Q: What does CCSD(T)//ωB97X-D3(BJ) give for the gas-phase dissociative ionization e⁻ + Cu(N2) → Cu⁺ + N2 + 2 e⁻ (remark: not checked against measurements)?
A: The thermodynamic threshold (T = 0 K) is 7.75 eV.